DFT results

Q: What does hybrid DFT (HSE06) give for tetragonal Sr₃ScIn₁₂ (space group #123)?
A: The density of states within about 0.4 eV of the Fermi level is 0.422 states/eV per atom.

Task: estimate the vdW-DF2 result for a Pt atom occupying an Ir lattice site (PtIr) in tetragonal Rb₃IrO₄ (space group #139) (1 in 4) (remark: doubtful: it includes the strain energy of another functional's geometry).
Answer: substitution energy 1.34 eV